Calculated properties

Task: estimate the r²SCAN result for Pd₃Sn₂Te₂ (space group P2₁/c).
Answer: mean Bader basin volume V_Bader of Pd 19.4 Å³, mean Bader basin volume V_Bader of Sn 22.9 Å³ and mean Bader basin volume V_Bader of Te 27.7 Å³